Simulation summary

Crystal, Symmetry, Case, Theory, Remark, Substitutional energy [eV]
monoclinic Ru₂Y₂BSi₂, No. 12, "Ga at the B position (GaB), 1 in every 4 substituted", DFT-HSE06, doubtful: it includes the strain energy of another functional's geometry, 1.76
trigonal Ni₂TiSi₆, No. 164, "Hf at the Ti position (HfTi), 1 in every 4 substituted", r2SCAN+SOC, -, 0.08